{"formula": "TaZr3Co4", "sg": "Pmmm", "xc": "MACE-MPA-0 (machine-learned potential)", "average volume per atom [Å³/atom]": 15.8}